At the r²SCAN level, calcium gold zinc germanide (Ca2Au3Zn4Ge) (P-4m2) shows an electrons per atom (filled shells, Au 5d) of 9.8, a band centre from the Fermi level (filled shells, Au 5d) of -5.02 eV, an electrons per atom (filled shells, Zn 3d) of 10, a band centre from the Fermi level (filled shells, Zn 3d) of -7.60 eV, an electrons per atom (filled shells, Ge 4s) of 1.8 and a band centre from the Fermi level (filled shells, Ge 4s) of -8.46 eV.

According to r²SCAN, rubidium beryllium oxide (Rb4BeO3) (P-1) has an electrons per atom (filled shells, Rb 4p) of 5.9, a band centre from the valence band top (filled shells, Rb 4p) of -10.92 eV, an electrons per atom (filled shells, O 2p) of 5.3 and a band centre from the valence band top (filled shells, O 2p) of -1.12 eV.

According to r2SCAN+rVV10, rubidium zinc indium iodide (RbZnInI4) (P2_1/m) has an electrons per atom (filled shells, In 5p) of 0.9, an electrons per atom (filled shells, I 5p) of 5.5 and a band centre from the valence band top (filled shells, I 5p) of -1.54 eV.

According to r²SCAN, TmNiGa (Pnma) has an electrons per atom (filled shells, Tm 5d) of 2.2, a band centre from the Fermi level (filled shells, Tm 5d) of -2.56 eV, an electrons per atom (filled shells, Ni 3d) of 8.8, a band centre from the Fermi level (filled shells, Ni 3d) of -1.92 eV, an electrons per atom (filled shells, Ga 4s) of 1.2 and a band centre from the Fermi level (filled shells, Ga 4s) of -6.79 eV.

At the r²SCAN level, CaRh2In (Fm-3m) shows an electrons per atom (filled shells, Rh 4d) of 8.7, a band centre from the Fermi level (filled shells, Rh 4d) of -1.71 eV, an electrons per atom (filled shells, In 5s) of 1.2, a band centre from the Fermi level (filled shells, In 5s) of -5.92 eV, an electrons per atom (filled shells, In 5p) of 2.1 and a band centre from the Fermi level (filled shells, In 5p) of -2.74 eV.

At the r²SCAN level, Cl4 K3 N1 O3 Zn1 (Pnma) shows an electrons per atom (filled shells, Cl 3p) of 5.7, a band centre from the valence band top (filled shells, Cl 3p) of -1.60 eV, an electrons per atom (filled shells, O 2p) of 4.5 and a band centre from the valence band top (filled shells, O 2p) of -3.02 eV.

At the r²SCAN level, strontium rhodium antimonide (Sr3Rh4Sb4) (I-43m) shows an electrons per atom (filled shells, Rh 4d) of 8.6, a band centre from the Fermi level (filled shells, Rh 4d) of -2.77 eV, an electrons per atom (filled shells, Sb 5s) of 1.6, a band centre from the Fermi level (filled shells, Sb 5s) of -10.26 eV, an electrons per atom (filled shells, Sb 5p) of 3.8 and a band centre from the Fermi level (filled shells, Sb 5p) of -3.64 eV.

According to r²SCAN, Zr10WSb5 (I422) has an electrons per atom (filled shells, Zr 4d) of 3.2, a band centre from the Fermi level (filled shells, Zr 4d) of -1.76 eV, an electrons per atom (filled shells, W 5d) of 5.0, a band centre from the Fermi level (filled shells, W 5d) of -2.01 eV, an electrons per atom (filled shells, Sb 5s) of 1.5 and a band centre from the Fermi level (filled shells, Sb 5s) of -10.27 eV.